Simulation summary

tetragonal Mn₄CsO₈ (space group I4/m) / PBE+U / cell volume per atom 12 Å³/atom